As2 Ga3 P1 (P3m1, No. 156), +0.5% [0001] uniaxial strain / MACE-MPA-0+D3(BJ) (machine-learned potential) / total energy per atom referenced to zero strain 0.216 meV per atom / uniaxial stress σ (positive in tension) 0.630 GPa
AlYO3 (P21/m) / B3LYP / lowest zone-centre optic mode frequency (negative when imaginary) -221.7 cm-1
Mg1 Sn1 Te2 (P3m1, No. 156) / PBEsol+SOC / orientationally averaged effective hole mass (harmonic average) 0.432 m_0
Mg4Bi6O13 (Amm2) / MACE-MPA-0 (machine-learned potential) / volume 16 A^3/atom
Al2 In1 P2 Sb1 (P3m1, No. 156), under biaxial strain of +3.6% in the (0001) plane, other dimensions fixed / vdW-DF2 / density of states within about 0.2 eV of the Fermi energy 0.093 states/eV per atom / total energy per atom referenced to zero strain 23.18 meV per atom / average in-plane normal stress (+ tensile, − compressive) 3.542 GPa
Ag1 Ga1 Hg2 Te4 (I-42m, No. 121) / GW (G0W0@r2SCAN) / calculated minimum direct band gap 0.480 eV
GePb2Si2C4Sn (P1) / hybrid DFT (HSE06) / orientationally averaged effective hole mass (harmonic average) 0.199 m_0
CuScW2O8 (C2/c) / DFT-PBEsol / highest Γ-point phonon frequency of the simulation cell 853.1 cm-1
Bi4 Mg1 O8 (P-1, No. 2), under biaxial strain of +1% in the (001) plane / GW (G0W0@HSE06) / calculated minimum direct band gap 2.564 eV
N1 Ti1 (P6_3/mmc, No. 194) / DFT-PBEsol (remark: without LO-TO splitting) / highest optical phonon frequency at Γ 654 cm-1
Ga2O3 (Pbcn) / hybrid DFT (HSE06) / calculated minimum direct band gap 4.493 eV [experimental value: Ga2O3 (β, C2/m): smallest direct gap = 4.9 eV (ARPES)]
Bi2 Mg4 O1 (I4/mmm, No. 139) / DFT (r2SCAN) / volume 20 A^3/atom